Calculated properties

1. Nb5Be2Sb in I4/mcm, no. 140: r²SCAN+rVV10 total magnetic moment per atom 0.00 μ_B/atom
2. NaTlO2 in R-3m: r²SCAN+rVV10 bulk modulus K 92 GPa
3. Hg2CdSe2S in Cmc2_1, no. 36: derived from HSE06, and from the study of doping limits (r²SCAN+rVV10, against HSE06's band edges) width of the Fermi-level window between the doping limits 1.36 eV
4. HfTaC2 in R-3m, (10-14) surface: RPBE O adsorption energy (RPBE) 0.291 eV